Q: What does HSE06+D3 give for Hf4ZrTiS2Se10 [P1]?
A: The enthalpy of mixing ΔH_mix from the Cm end members Hf2TiSSe5 and Hf2ZrSSe5 is 2.077 meV per atom.